First-principles data

lead sesquioxide (R-3, rhombohedral) was studied in r²SCAN with independent particles and r²SCAN's gap, where its high-frequency dielectric constant ε∞ in the independent-particle approximation equals 5.64 and its spread of the absorption onset energy E_onset between polarisations equals 0.09 eV.
Ba3(BO3)As (P63/mmc) was studied in r²SCAN with independent particles and HSE06's gap, where its high-frequency dielectric constant ε∞ in the independent-particle approximation equals 4.90, its spread of the absorption onset energy E_onset between polarisations equals 0.13 eV, its theoretical maximum solar cell efficiency for a film 500 nm thick equals 9.9 % and its α(589 nm) equals 0.00 per μm.
Rb3TeF (Pm-3m, cubic) was studied in r²SCAN with independent particles and HSE06's gap, where its high-frequency dielectric constant ε∞ in the independent-particle approximation equals 3.60, its νd equals 10.7, its spread of the absorption onset energy E_onset between polarisations equals 0.00 eV, its theoretical maximum solar cell efficiency for a film 500 nm thick equals 3.8 % and its α(589 nm) equals 0.00 per μm.
cristobalite-like germanium diselenide (I-42d, tetragonal) was studied in r²SCAN+rVV10 with independent particles and r²SCAN+rVV10's gap, where its high-frequency dielectric constant ε∞ in the independent-particle approximation equals 7.83 and its spread of the absorption onset energy E_onset between polarisations equals 0.22 eV.
Within r²SCAN+rVV10 with independent particles and G0W0's gap, NbTeI (R3m, rhombohedral) (gap: G0W0, wavelength: 1064, thickness: 500) is found to have a high-frequency dielectric constant ε∞ in the independent-particle approximation of 13.94.
Within r²SCAN with independent particles and HSE06's gap, In2PO2N (Cmc21, orthorhombic) is found to have a high-frequency dielectric constant ε∞ in the independent-particle approximation of 6.75, a spread of the absorption onset energy E_onset between polarisations of 1.07 eV, a theoretical maximum solar cell efficiency for a film 500 nm thick of 22.0 % and an α(589 nm) of 3.76 per μm.
Within r²SCAN with independent particles and rev-vdW-DF2's gap, Nowotny–Juza lithium zinc nitride is found to have a high-frequency dielectric constant ε∞ in the independent-particle approximation of 7.06 and a spread of the absorption onset energy E_onset between polarisations of 0.00 eV.
Within r²SCAN with independent particles and HSE06's gap, K2Na3LiSb2 (P-4m2, tetragonal) (gap: HSE06, wavelength: 589, thickness: 500) is found to have a high-frequency dielectric constant ε∞ in the independent-particle approximation of 7.26.
KGeSiH (P-3m1, trigonal) was studied in r²SCAN with independent particles and r²SCAN's gap, where its high-frequency dielectric constant ε∞ in the independent-particle approximation equals 8.30 and its spread of the absorption onset energy E_onset between polarisations equals 0.40 eV.
Within r²SCAN with independent particles and HSE06's gap, Sr2ZnMoO6 (I4/m) is found to have a high-frequency dielectric constant ε∞ in the independent-particle approximation of 4.89, a νd of 16.6, a spread of the absorption onset energy E_onset between polarisations of 0.02 eV and an α(589 nm) of 0.00 per μm.
BaInGeH (P3m1) was studied in r²SCAN with independent particles and r²SCAN's gap, where its high-frequency dielectric constant ε∞ in the independent-particle approximation equals 15.38 and its spread of the absorption onset energy E_onset between polarisations equals 0.68 eV.
Ge3As2Te6 (R-3m, rhombohedral) was studied in r²SCAN with independent particles and optB86b-vdW's gap, where its high-frequency dielectric constant ε∞ in the independent-particle approximation equals 76.85 and its spread of the absorption onset energy E_onset between polarisations equals 0.19 eV.
Within r²SCAN with independent particles and r²SCAN's gap, Na5As2H (R3m, rhombohedral) is found to have a high-frequency dielectric constant ε∞ in the independent-particle approximation of 6.48 and a spread of the absorption onset energy E_onset between polarisations of 0.90 eV.
SrCaSi (P4/nmm, tetragonal) was studied in r²SCAN with independent particles and r²SCAN's gap, where its high-frequency dielectric constant ε∞ in the independent-particle approximation equals 10.98 and its spread of the absorption onset energy E_onset between polarisations equals 0.14 eV.
NaGeNSe (Pca21, orthorhombic) was studied in r²SCAN+rVV10 with independent particles and HSE06's gap, where its high-frequency dielectric constant ε∞ in the independent-particle approximation equals 4.75, its spread of the absorption onset energy E_onset between polarisations equals 0.52 eV, its theoretical maximum solar cell efficiency for a film 500 nm thick equals 8.6 % and its α(589 nm) equals 0.00 per μm.
LaZnSbO (P4/nmm) was studied in r²SCAN+rVV10 with independent particles and HSE06's gap, where its high-frequency dielectric constant ε∞ in the independent-particle approximation equals 10.24, its spread of the absorption onset energy E_onset between polarisations equals 0.54 eV, its theoretical maximum solar cell efficiency for a film 500 nm thick equals 3.5 % and its α(589 nm) equals 2.03 per μm.